Simulation summary

| formula | symmetry | case | theory | remark | result |
|---|---|---|---|---|---|
| OZn | - | silicon interstitial defect, in the lowest form on its migration path | DFT-r2SCAN | a rival form or path lies close; an unsure charge correction; not checked against measurements | defect relaxation volume in charge state +4 at EF = E_VBM 21.0 Å^3; relaxation volume for q = +4, EF at the CBM 27.6 Å^3 |
| beta-N4Si3 | P63/m, #176 | hydrogen-on-nitrogen substitution, 2c (on the threefold axis) N site, neutral, H relaxed off the site, averaged over directions | HSE06 (partly with r²SCAN force constants) + T-matrix and Boltzmann transport | the same calculation in r2SCAN missed its lab check; rough, as it's largely extrapolated to long waves; this method makes the pure crystal's conductivity far too high; rough, as an atom is too loosely held to be harmonic | lattice thermal conductivity (LTC) with 1 × 10^21 defects/cm^3 at T = 300 K 25.8 W/(m·K) |
| BeO | P63mc, #186 | I2 stacking fault on (0001), under 2% tensile biaxial strain in the plane, repeated every 48 Å | DFT-r2SCAN | not checked against measurements | calculated bandgap narrowing 0.090 eV; valence band edge shift with respect to the perfect crystal 0.032 eV; ΔEc relative to the perfect crystal (positive = higher in energy) -0.059 eV |
| gaseous RhMe(CO)3⁺ | - | doublet, cation of: tricarbonyl(methyl)rhodium | ωB97X-D3(BJ) | - | Hirshfeld atomic charge of Rh 0.51 e; total Hirshfeld charge of the methyl group -0.03 e; minimum Hirshfeld fragment charge of one carbonyl ligand 0.15 e; maximum Hirshfeld partial charge among the CO ligands 0.18 e; Hirshfeld Nα − Nβ for the Rh atom 0.95; Hirshfeld spin population ρs(CH₃) 0.02 |